Calculated properties

N substituting for O near the a-HfO2/a-InGaZn4O7 interface, interface 2, depth 0.8 Å into a-InGaZn4O7, CN(Hf) = 1, CN(In) = 1, CN(Zn) = 2 | HISS (remark: one site in one model; a metastable level in HSE06; the glass itself may hold the carrier; includes a wider rearrangement of the stack; not converged with the cell's size; the same calculation in HSE06 missed its lab check) | +4/+3 CTL referenced to the VBM of amorphous InGaZn4O7: 3.13 eV | +2/+1 CTL referenced to the VBM of amorphous InGaZn4O7: 2.94 eV
C substituting for O, with H added, near the a-Al2O3/a-InGaZn4O7 interface, z = 0.3 Å into amorphous Al2O3, with z = 0 at interface 1 | HISS (remark: one site in one model; one charge is only metastable; includes a wider rearrangement of the stack; the same calculation in HSE06 missed its lab check) | +3/+2 CTL referenced to the VBM of amorphous InGaZn4O7: 3.88 eV